Calculated properties

[PBEsol on r²SCAN+rVV10 geometries] freestanding Hf₀.₅Zr₀.₅O₂ membrane with (1̄11) faces and 6 cation layers, derived from the monoclinic P21/c polymorph, Hf and Zr on alternating cation planes, unpassivated surfaces, 1 Zn_Hf and 1 V_O per 44 Å² supercell, dopants in the next-to-outermost cation layer (remark: not checked against measurements): E_sol relative to wurtzite ZnO (taken up) and monoclinic HfO₂ (given off) = 1.709 eV per Zn, change in E_vac(dopant side) − E_vac(far side) due to doping = -0.04 eV